Calculated properties

the reaction cyclo[C(CH3)CH2CH2CH2CH2]* → cyclo[C(CH3)CH2CH2CH2CH]* + H* on Ir(100)
functional: harmonic transition-state theory on r²SCAN+rVV10//rev-vdW-DF2
remark: the same calculation in rev-vdW-DF2 missed its lab check on barriers
log10 of the rate constant of the forward reaction in s⁻¹ at 200 °C: 11.3
log10 of the rate constant of the forward reaction in s⁻¹ at 300 °C: 11.6
log10 of the rate constant of the forward reaction in s⁻¹ at 400 °C: 11.8
log10 of the reverse rate constant in s⁻¹ at 300 °C, per site at unit coverages: 3.5